Simulation summary

InGa2BP4 (Pm) by r2SCAN -> Hill-averaged shear modulus GH 59.18 GPa, Hill-averaged Young's modulus 146.2 GPa, mixing energy relative to Ga₃BP₄ and In₃BP₄ in the Pmm2 structure 26.33 meV atom⁻¹, Hill-averaged Poisson ratio 0.235, HV (empirical estimate) 8.936 GPa, longitudinal sound velocity vl (polycrystalline) 6.351 km/s
In3P2As (C2), (100) surface, 12.6 Å film by HSEsol -> electron affinity 3.85 eV
rhombohedral Sc₄Sr₃O₉ (No. 146), potassium replacing strontium (site 3 of 3), 1/6 substitution by r2SCAN -> lattice constant a 5.674 Å, c 23.76 Å, average bond length at the dopant site (3 nearest neighbors) 2.734 Å, atomic volume change ΔΩ/Ω0 0.767 %
trigonal Sc₉Mg₃O₂ (No. 164), nickel replacing magnesium (site 1 of 2), 1/6 substitution by HSE06 -> density of states within about 0.4 eV of the Fermi energy 0.614 states/eV per atom
tetragonal IrBaGe (No. 129), (100) surface plane, 6.3 Å thin film by HISS+SOC -> vacuum work function 2.44 eV
rhombohedral W₂Ba₃O₉ (No. 167), rubidium replacing barium, 1/6 substitution by PBEsol -> energy of substitution 4.67 eV
epsilon-molybdenum trioxide, cadmium replacing molybdenum, 1/8 substitution by rVV10 -> energy of substitution 10.27 eV
monoclinic ordered In₀.₂Al₀.₈As₀.₂Sb₀.₆P₀.₂ (No. 8) by HSE06 -> average distance from Sb to its 4 nearest neighbors 2.665 Å, average distance from P to its 4 nearest neighbors 2.477 Å